First-principles data

Crystal & Space group & Case & Theory & Remark & Ionization potential (IP) [eV] \\
\hline
SrGe$_{2}$P$_{2}$ & R$\bar{3}$m, No. 166 & freestanding sheet, 2L & BEEF-vdW & - & 4.3 \\
In$_{3}$Al$_{2}$Sb$_{5}$ (100) surface & Imm2, No. 44 & d$_{slab}$ = 4.5 Å & DFT-HSE06 & - & 5.3 \\
InGa$_{2}$AlO$_{6}$ (010) surface & C2/c, No. 15 & d$_{slab}$ = 9.0 Å & DFT-PBEsol & - & 6.7 \\
CdZn$_{3}$S$_{4}$ (11$\bar{2}$0) surface & R3m, No. 160 & d$_{slab}$ = 3.9 Å & DFT (LDA) & - & 6.3 \\
In$_{2}$Al$_{3}$P$_{3}$Sb$_{2}$ (11$\bar{2}$0) surface & R3m, No. 160 & d$_{slab}$ = 6.2 Å & DFT-HSE06 & - & 5.4 \\
Rb$_{2}$GeBr$_{2}$I$_{2}$ (100) surface & I4/mmm, No. 139 & d$_{slab}$ = 13.6 Å & DFT-PBEsol & - & 5.0 \\
Sr2GeN2 & Cmce & (110) surface, 4.8 Å film & rev-vdW-DF2 & - & 3.0 \\
Mg$_{2}$Zn$_{3}$S$_{4}$Se (010) surface & Imm2, No. 44 & d$_{slab}$ = 7.8 Å & DFT-HSE06 & - & 6.7 \\
LuCuZnAs$_{2}$ (11$\bar{2}$0) surface & P3m1, No. 156 & d$_{slab}$ = 6.0 Å & DFT-PBEsol & - & 4.3 \\
SrMgSn & Pnma & (010) surface, 7.3 Å film & HSEsol & - & 3.7 \\
BiSb$_{3}$SeTe$_{5}$ & Cm, No. 8 & freestanding sheet, layer number N = 1 & r2SCAN+D4 & doubtful & 5.1 \\
TlInF$_{3}$ (100) surface & I4/mmm, No. 139 & d$_{slab}$ = 8.6 Å & DFT-HSE06 & - & 6.2 \\